Compound & System & Method & Remark & C_Q(¹⁷O) [MHz] & EFG tensor asymmetry \\
\hline
a-InGaZnO₄ (low density, 4.75 g/cc) & O atom (bonded to 2 In, 1 Ga and 1 Zn; to 2 In and 1 Ga without the defect; 3.99 Å from the defect) at interstitial H (charge +1; as a hydroxyl; nearest metals Zn at 2.4 Å, In at 2.5 Å, Zn at 2.6 Å, Ga at 3.3 Å and Ga at 3.7 Å) & DFT (r2SCAN) & such values missed their lab check; a learned potential made the glass & 2.39 & 0.76 \\